beta-Ga2O3 (space group C2/m), Cl on O's site, threefold (two octahedral Ga neighbors) O site, charge +1, no free-carrier scattering, averaged over directions by PBEsol (partly with r²SCAN force constants) + T-matrix and Boltzmann transport (remark: the same calculation in r2SCAN missed its lab check on dopants that give free carriers; the defect's scattering is probably a little low) => lattice thermal conductivity at 300 K for a defect concentration of 1 × 10¹⁷ cm⁻³ 17.0 W/m-K, lattice thermal conductivity at 300 K for a defect concentration of 1 × 10¹⁸ cm⁻³ 16.9 W/m-K, lattice thermal conductivity κ_l (300 K, 1e19 defects/cm³) 16.7 W/m-K, lattice thermal conductivity κ_L (300 K, 1e20 defects/cm³) 15.2 W/m-K, lattice part of the thermal conductivity at 300 K with 1 × 10²¹ defects per cm³ 10.0 W/m-K
LaAlO3 glass, reaction La-O + HF → La-F + H-O of one molecule with one La-O bond, at a representative 2.59 Å La–O bond, with the attacked La coordinated by 7 O, and the leaving O by 1 Al and 3 La at 92°, 99° and 102° to that bond by PBE0-D3(BJ) on r²SCAN+rVV10 geometries (remark: a learned potential made the glass) => computed electronic gap of the cell at k = 0 before the gas molecule enters 6.04 eV
the gas-phase oxidative addition Rh(hfac)(CO)2 + SiH4 → RhH(SiH3)(hfac)(CO)2, hfac: hexafluoroacetylacetonate by transition-state theory with Eckart tunneling on ωB97M-V//ωB97X-D3(BJ) (remark: this method missed its lab check on rates; may be far slower at low pressure) => log10 of the per-collision reaction probability at 100 °C in the high-pressure limit -10.9, log10 of the per-collision reaction probability at 200 °C in the high-pressure limit -9.4, log10 of the per-collision reaction probability at 300 °C in the high-pressure limit -8.4, log10 of the per-collision reaction probability at 400 °C in the high-pressure limit -7.6
*CH3N(CH3)CH2CHN(CH2)CH3 → *CH3N(CH3)CH2CN(CH2)CH3 + *H on the Al/Co-terminated CoAl(110) facet by rev-vdW-DF2 (remark: this method missed its lab check) => forward barrier E_a,fwd, referenced to the adsorbed reactant 0.61 eV
free-standing (01-11) film of 3 cation layers cut from hexagonal (P-3m1) La2O3, indices defined for lattice constants 3.9, 3.9, 6.1 Å, nothing adsorbed by r²SCAN+rVV10 (remark: not checked against measurements; rough) => triplet–singlet energy difference (positive when the singlet is lower) 4.2 eV
CuAl (space group C2/m, no. 12), off-center N_Cu, the 4i Cu position whose shortest interatomic distance is 2.38 Å, to Al, lattice parameter β = 125° by r²SCAN + defect scattering theory (remark: not checked against measurements) => Δρ_0,avg/c in the dilute limit 24.4 μΩ cm per at.%, dρ_0,a/dc (c → 0) 30.2 μΩ cm per at.%, dilute-limit defect resistivity per at.% for current along b 21.1 μΩ cm per at.%, specific residual resistivity along the c axis (dilute limit) 21.0 μΩ cm per at.%
cleavage of adsorbed SiCl2CH3 into adsorbed SiClCH3 and one Cl adatom on the Si-terminated (021) face of TiSi2 in the C49 structure (lattice constants ordered a < c < b) by RPBE//rev-vdW-DF2 (remark: not checked against measurements) => surface reaction energy ΔE, each adsorbate in its own cell -0.38 eV
AlN(10-10), with one NH2 on each top Al and one H on each top N, reaction N-H* + Hf(NEtMe)4 → N-Hf(NEtMe)3* + HNEtMe (first ligand exchange), 0.93 nm² cell by rev-vdW-DF2//r²SCAN+rVV10 (remark: not checked against measurements) => pre-reaction adsorption energy, negative when bound -0.97 eV, reaction energy with both reactants and products at infinite separation -0.53 eV, ΔE_rxn from the separated reactants to the separated products, at the most favourable site found -0.77 eV, product-complex energy relative to the separated reactants (products adsorbed, not yet desorbed) -0.57 eV, product desorption energy 0.03 eV
low-density amorphous structure of InGaZnO4 at 5.53 grams per cubic centimetre, In atom (bonded to 6 O at 2.07 to 2.65 Å), defect-free quenched configuration #6 by HSE06 on r²SCAN geometries (remark: such values missed their lab check, which had only other elements; a learned potential made the glass) => ¹¹⁵In nuclear quadrupole coupling constant (C_Q) 345 MHz
MAX-phase Ti2GaN, r2SCAN-relaxed structure by r²SCAN + Boltzmann transport with a constant mean free path (remark: this method missed its lab check) => 295 K Hall concentration (unsigned, from the mean Hall coefficient) 2.04 ×10²² cm⁻³, Hall mobility μ_H at 295 K per nanometer of mean free path 2.00 cm² V⁻¹ s⁻¹
monoclinic (P21/c) ZrO2 with Zn on 3.12% of the cation sites and compensating vacancies on 1.56% of the O sites, clamped to the polar phase's (001) plane at -2% biaxial strain, in its own lowest orientation, one quasi-random Zr31ZnO63 cell by r²SCAN+rVV10 => crystal density 5.957 g/cm³, ω_eff of the polar phonons 365 cm^-1
amorphous indium zinc oxide with an atomic In:Zn ratio of 1:2, O atom (bonded to 4 Zn at 1.95 to 2.11 Å), defect-free quenched configuration #1 by LAK on r²SCAN geometries (remark: such values missed their lab check; a learned potential made the glass) => ¹⁷O quadrupole coupling C_Q (eQV_zz/h) 2.95 MHz